DFT results

RuCu₂Al in Fm-3m, in the unit cell of ZrCu₂Al; PET-OMat-S (machine-learned potential) (remark: without LO-TO splitting); highest zone-center phonon frequency 185 cm⁻¹
Sn5Si9 in R3m, -2.4% uniaxial strain along [11-20]; DFT-PBE; volume 25.3 Å³ per atom
In₅BN₆ in P31m; DFT (LDA); lattice constant a 5.777 Å; lattice constant c 5.374 Å; density 7.152 g/cm³; mean distance to the nearest neighbour 1.888 Å
NaW₂S₄ in P2/m; MACE-MPA-0 (machine-learned potential); lowest optical phonon at the zone centre (negative if imaginary) -187.2 cm⁻¹
ScInAlN₃ in Imm2; SevenNet-l3i5 (machine-learned potential); lowest optical phonon at the zone centre (negative if imaginary) -132.4 cm⁻¹
SnHgSeTe in Pmm2, uniaxial strain ∥ [001]: -1%; DFT (r2SCAN); longest distance from Sn to its first shell of neighbours 3.335 Å; mean transverse strain 0.210 %
TiFe3Co2 in Cmmm; DFT-PBE (remark: doubtful); volume 12.0 Å³ per atom
Ag₂Cu₃NiSn₂ in Pm, uniaxial strain ∥ [001]: +2%; DFT-PBEsol; lattice constant a 4.937 Å; lattice constant b 4.384 Å; lattice constant c 5.596 Å; density 9.633 g/cm³; mean distance to the nearest neighbour 2.651 Å; shortest distance from Ag to its first shell of neighbours 2.657 Å